formula  case  theory  remark  result
low-density amorphous InGaZnO₄ (5.24 g/cm³)  O atom (neighbours Zn at 1.84 Å (which has 3 O), Ga at 1.85 Å (4 O), Zn at 1.89 Å (3 O); 2.8 Å from the defect) at an O vacancy (charge +2; the missing O was bonded to 1 In and 3 Zn; nearest metals In at 2.2 Å, Zn at 2.3 Å, Zn at 2.4 Å, Zn at 2.5 Å and Ga at 3.6 Å), 1 eV broadening, energy scale calibrated to ZnO's measured peak  LAK with a full core hole on r2SCAN geometries  not checked against measurements; a learned potential made the glass; includes a lasting rearrangement of the glass  absolute height of the 1st of 3 peaks in the oxygen K-edge absorption spectrum 1.00 Mb; oxygen K-edge photoabsorption cross section at peak 2 of 3 0.66 Mb; photoabsorption cross-section σ at the 3rd of 3 O K-edge peaks 0.49 Mb
amorphous In-Ga-Zn oxide (In:Ga:Zn = 3:2:1)  O atom (neighbours Ga at 1.91 Å (which has 4 O), Zn at 2.02 Å (4 O), In at 2.16 Å (6 O), In at 2.37 Å (6 O)), defect-free, quenched sample 7, 1 eV broadening, energy scale calibrated to ZnO's measured peak  r2SCAN with a full core hole  not checked against measurements; a learned potential made the glass  absolute height of the 1st of 2 peaks in the oxygen K-edge absorption spectrum 1.35 Mb; oxygen K-edge photoabsorption cross section at peak 2 of 2 0.76 Mb
amorphous oxide of In and Ga in the atomic ratio 2:1  O atom (neighbours In at 2.05 Å (which has 6 O), In at 2.08 Å (6 O), In at 2.15 Å (6 O)), defect-free, quenched sample 6, 1 eV broadening, energy scale calibrated to ZnO's measured peak  r2SCAN with a full core hole  not checked against measurements; a learned potential made the glass  absolute height of the 1st of 3 peaks in the oxygen K-edge absorption spectrum 1.02 Mb; oxygen K-edge photoabsorption cross section at peak 2 of 3 0.75 Mb; photoabsorption cross-section σ at the 3rd of 3 O K-edge peaks 0.78 Mb
amorphous In-Ga-Zn-O (In:Ga:Zn = 2:3:1)  O atom (neighbours Zn at 1.89 Å (which has 4 O), Ga at 2.06 Å (5 O), In at 2.12 Å (6 O), In at 2.14 Å (6 O)), defect-free, quenched sample 1, rearranged to a lower form, 1 eV broadening, energy scale calibrated to ZnO's measured peak  r2SCAN with a full core hole  not checked against measurements; a learned potential made the glass  absolute height of the 1st of 4 peaks in the oxygen K-edge absorption spectrum 1.06 Mb; oxygen K-edge photoabsorption cross section at peak 2 of 4 0.73 Mb; photoabsorption cross-section σ at the 3rd of 4 O K-edge peaks 0.82 Mb; peak absorption cross section σ_peak at the oxygen K edge (4th peak out of 4) 0.66 Mb
amorphous oxide of Ga and Zn in the atomic ratio 1:5  O atom (neighbours Ga at 1.83 Å (which has 4 O), Ga at 1.84 Å (4 O), Zn at 1.96 Å (4 O)), defect-free, quenched sample 4, 1 eV broadening, energy scale calibrated to ZnO's measured peak  LAK with a full core hole on r2SCAN geometries  not checked against measurements; a learned potential made the glass  absolute height of the 1st of 3 peaks in the oxygen K-edge absorption spectrum 0.72 Mb; oxygen K-edge photoabsorption cross section at peak 2 of 3 1.34 Mb; photoabsorption cross-section σ at the 3rd of 3 O K-edge peaks 0.51 Mb
amorphous In-Zn oxide (In:Zn = 2:1)  O atom (neighbours Zn at 2.05 Å (which has 4 O), In at 2.14 Å (5 O), In at 2.23 Å (6 O), In at 2.25 Å (5 O)), defect-free, quenched sample 2, 1 eV broadening, energy scale calibrated to ZnO's measured peak  r2SCAN with a full core hole  not checked against measurements; a learned potential made the glass  absolute height of the 1st of 2 peaks in the oxygen K-edge absorption spectrum 1.07 Mb; oxygen K-edge photoabsorption cross section at peak 2 of 2 0.41 Mb
amorphous Ga-Zn oxide (Ga:Zn = 5:1)  O atom (neighbours Ga at 1.79 Å (which has 4 O), Ga at 1.81 Å (4 O)), defect-free, quenched sample 3, 1 eV broadening, energy scale calibrated to ZnO's measured peak  r2SCAN with half a core hole  not checked against measurements; a learned potential made the glass  absolute height of the 1st of 2 peaks in the oxygen K-edge absorption spectrum 1.43 Mb; oxygen K-edge photoabsorption cross section at peak 2 of 2 0.92 Mb
amorphous In-Ga-Zn-O (In:Ga:Zn = 2:1:3)  O atom (neighbours Zn at 1.96 Å (which has 4 O), In at 2.17 Å (6 O), In at 2.20 Å (6 O), In at 2.22 Å (6 O)), defect-free, quenched sample 1, 1 eV broadening, energy scale calibrated to ZnO's measured peak  r2SCAN with half a core hole  not checked against measurements; a learned potential made the glass  absolute height of the 1st of 3 peaks in the oxygen K-edge absorption spectrum 1.28 Mb; oxygen K-edge photoabsorption cross section at peak 2 of 3 1.01 Mb; photoabsorption cross-section σ at the 3rd of 3 O K-edge peaks 0.43 Mb
amorphous oxide of In and Ga in the atomic ratio 1:2  O atom (neighbours Ga at 1.86 Å (which has 4 O), Ga at 1.87 Å (5 O), Ga at 1.91 Å (4 O); 3.06 Å from the defect) at an O vacancy (charge +2; the missing O was bonded to 2 Ga; nearest metals Ga at 1.9 Å, Ga at 2.7 Å, Ga at 2.8 Å, In at 2.8 Å and Ga at 3.1 Å), 1 eV broadening, energy scale calibrated to ZnO's measured peak  LAK with a full core hole on r2SCAN geometries  not checked against measurements; a learned potential made the glass  absolute height of the 1st of 2 peaks in the oxygen K-edge absorption spectrum 1.24 Mb; oxygen K-edge photoabsorption cross section at peak 2 of 2 0.81 Mb
amorphous oxide of In and Zn in the atomic ratio 5:1  O atom (neighbours Zn at 2.01 Å (which has 4 O), In at 2.04 Å (6 O), Zn at 2.07 Å (4 O), In at 2.11 Å (6 O)), defect-free, quenched sample 6, 1 eV broadening, energy scale calibrated to ZnO's measured peak  r2SCAN with a full core hole  not checked against measurements; a learned potential made the glass  absolute height of the 1st of 3 peaks in the oxygen K-edge absorption spectrum 0.83 Mb; oxygen K-edge photoabsorption cross section at peak 2 of 3 0.79 Mb; photoabsorption cross-section σ at the 3rd of 3 O K-edge peaks 0.87 Mb